According to rev-vdW-DF2//r2SCAN+rVV10, Si₂Cl₆ adsorbed on a bare InP(110) slab (coverage 0.68 per nm², reacted: split into Si2Cl5 (on P) and Cl (on In), 1 Si-Cl bond opened) (remark: the same calculation in r2SCAN+rVV10 missed its lab check; other products may be lower) has an adsorption energy of the reacted state relative to the gas-phase molecule (negative if exothermic) of -1.48 eV.

At the rev-vdW-DF2//r2SCAN+rVV10 level, acetic acid adsorbed on amorphous SiO2 with 4.1 Si-CH3 per nm² (coverage 0.69 per nm², reacted: C3H7O2 (with CH3 from the surface, on Si)) (remark: not checked against measurements; one small patch, and a learned potential made the glass; other products may be lower) shows an adsorption energy of the reacted state relative to the gas-phase molecule (negative if exothermic) of -0.96 eV.

According to rev-vdW-DF2, Mo(NtBu)2(NMe2)2 adsorbed on bare W(110) (coverage 0.67 per nm², reacted: split into MoC10H24N3 (on W) and C2H6N (on W), 1 Mo-N bond opened) (remark: the same calculation in r2SCAN+rVV10 missed its lab check; other products may be lower) has an adsorption energy of the reacted state relative to the gas-phase molecule (negative if exothermic) of -4.88 eV.

According to vdW-DF2, MeSO3H adsorbed on TiN(111), with a full layer of O in the places of the next N (coverage 1.08 per nm², reacted: split into CH3SO3 (on Ti) and H (on O), 1 O-H bond opened) (remark: not checked against measurements; an idealized termination; other products may be lower) has an adsorption energy of the reacted state relative to the gas-phase molecule (negative if exothermic) of -2.02 eV.

At the vdW-DF2 level, XeF2 adsorbed on bare Pt(111) (coverage 0.94 per nm², reacted: split into Xe (on Pt) and 2 × F (on Pt), 2 Xe-F bonds opened) (remark: the same calculation in r2SCAN+rVV10 missed its lab check; other products may be lower) shows an adsorption energy of the reacted state relative to the gas-phase molecule (negative if exothermic) of -2.78 eV.

At the HSE06-D3//r2SCAN+rVV10 level, MoO₂Cl₂ adsorbate on a bare m-HfO₂(001) slab (coverage 0.95 per nm², reacted: split into MoO2Cl (on Hf and O) and Cl (on Hf), 1 Mo-Cl bond opened) (remark: not checked against measurements; the surface is metastable, as it has a lower form; other products may be lower) shows an adsorption energy of the reacted state relative to the gas-phase molecule (negative if exothermic) of -4.52 eV.

According to rev-vdW-DF2, SiMe2Cl2 adsorbed on bare Ru(0001) (coverage 0.99 per nm², reacted: split into SiC2H6Cl (on Ru) and Cl (on Ru), 1 Si-Cl bond opened) (remark: the same calculation in r2SCAN+rVV10 missed its lab check; other products may be lower) has an adsorption energy of the reacted state relative to the gas-phase molecule (negative if exothermic) of -2.43 eV.

According to HSE06-D3//r2SCAN+rVV10, HfCp(NMe2)3 adsorbed on hydroxylated anatase TiO2(001), with 4.7 terminal OH per nm² (coverage 0.78 per nm², reacted: HfC11H24N3 (with H from the surface, on O)) (remark: not checked against measurements; the real surface's reconstruction is left out; other products may be lower) has an adsorption energy of the reacted state relative to the gas-phase molecule (negative if exothermic) of -1.90 eV.